Calculated properties

Al2O3 (amorphous, 7.2 surface F per nm²), C atom (bonded to O and W; one of 6 alike) of intact adsorbed W(CO)6, coverage 0.90 per nm² by r²SCAN+rVV10 (remark: one small patch, and a learned potential made the glass; the surface is metastable, as it has a lower form) -> interatomic distance between bonded C and O atoms 1.14 Å, interatomic distance between bonded C and W atoms 2.04 Å, height h above the top non-H atom of the adsorbate-free slab 3.3 Å
bare Cu(111), C atom (in C6H5CoO; bonded to O and Co, and to Cu of the surface) of the adsorbed product of the step CoCp(CO)2 → Co(C5H5)(CO)* + CO*, coverage 1.14 per nm² by r²SCAN+rVV10 (remark: not fully relaxed in its magnetic state; the product may have lower forms) -> interatomic distance between bonded C and O atoms 1.17 Å, interatomic distance between bonded C and Co atoms 1.73 Å, r(C_ads–Cu_surf) 2.09 Å, height h above the top non-H atom of the adsorbate-free slab 2.1 Å
adsorbate-free W(110), C atom (in CO; bonded to O, and to 3 W of the surface) of reacted COS (split into CO (on W) and S (on W)), coverage 0.88 per nm² by r²SCAN+rVV10 (remark: other products may be lower) -> interatomic distance between bonded C and O atoms 1.28 Å, shortest C–W bond length to the surface 1.96 Å, maximum C–W bond distance to the substrate 2.34 Å, height h above the top non-H atom of the adsorbate-free slab 1.4 Å
monoclinic gallia, C_O-Ga_i, charge +3, at a 3-fold site of O, C1 symmetry by RPBE at r²SCAN's lattice -> length of the defect's C-O bond 1.541 Å
clean TiN(100), C atom (bonded to O and Co, and to Ti of the surface; one of 2 alike) of intact adsorbed CoCp(CO)2, coverage 0.86 per nm² by r²SCAN+rVV10 (remark: partly dissociated, with a bond stretched by over 18%) -> interatomic distance between bonded C and O atoms 1.16 Å, interatomic distance between bonded C and Co atoms 1.74 Å, r(C_ads–Ti_surf) 2.63 Å, height h above the top non-H atom of the adsorbate-free slab 2.5 Å
hydroxyl-covered monoclinic ZrO2(-111) with a bridging OH density of 4.5 × 10¹⁴ cm⁻², C atom (bonded to O and 2 C, and to O of the surface) of intact adsorbed acetone, coverage 0.75 per nm² by r²SCAN+rVV10 (remark: a bond of the surface opens) -> interatomic distance between bonded C and O atoms 1.37 Å, bond distance R(C–C) 1.52 Å, r(C_ads–O_surf) 1.48 Å, height h above the top non-H atom of the adsorbate-free slab 1.2 Å